Cd<sub>2</sub>HgS<sub>2</sub>Se (P1) | PET-OMAD-S (machine-learned potential) | mean atomic volume 22.7 A^3/atom
Be<sub>3</sub>CdSeTe<sub>3</sub> (R3m) | DD-RSH-CAM | theoretical smallest valence-to-conduction band gap at the same k-point 2.076 eV
H<sub>2</sub>KNa (R3m) | LDA | effective mass of electrons 0.46 mₑ
NiO2 (P63mc), -0.75% biaxial strain in the (0001) plane | r²SCAN+D3(BJ) | mean atomic volume 9.7 A^3/atom